DFT results

Within r²SCAN+rVV10, Mg2CdSb2 (P3m1) is found to have a mean Bader charge (Mg) of 1.59 e, a mean Bader charge (Cd) of 0.20 e and a mean Bader charge (Sb) of -1.68 e. Within DFT-r2SCAN, Cu2AgAu6 (C2/m) is found to have an elastic constant (C11) of 178 GPa, an elastic constant (C12) of 141 GPa, an elastic constant (C13) of 121 GPa, an elastic constant (C22) of 162 GPa, an elastic constant (C23) of 147 GPa and an elastic constant (C33) of 168 GPa. C7H7BrSe (Pna2_1) was studied in r²SCAN+rVV10, where its nearest neighbours (C–H) equals 1.08 Å, its nearest neighbours (C–C) equals 1.39 Å, its nearest neighbours (C–Br) equals 1.90 Å and its nearest neighbours (C–Se) equals 1.91 Å. Ir3PtCu2B3 (Amm2) was studied in DFT-r2SCAN, where its mean Bader basin volume (Ir) equals 15.4 Å³, its mean Bader basin volume (Pt) equals 15.9 Å³, its mean Bader basin volume (Cu) equals 10.9 Å³ and its mean Bader basin volume (B) equals 6.1 Å³. Within DFT-r2SCAN, Dy3Cu4Ge4 (Immm) is found to have an electrons per atom (filled shells, Ge 4p) of 3.3 and a band centre from the Fermi level (filled shells, Ge 4p) of -2.95 eV. Y2O2(CO3) (Cmcm) was studied in DFT-r2SCAN, where its mean Bader basin volume (Y) equals 12.4 Å³, its mean Bader basin volume (C) equals 3.3 Å³ and its mean Bader basin volume (O) equals 13.8 Å³. Within r²SCAN+U, Co7O2(AsO6)(AsO4) (Imma) is found to have a nearest neighbours (As–O) of 1.70 Å and a nearest neighbours (Co–O) of 1.96 Å. Cs2SrEuSb2 (P-4m2) was studied in DFT-HSE06, where its calculated least direct gap equals 1.92 eV and its calculated band gap with spin-orbit coupling equals 1.63 eV.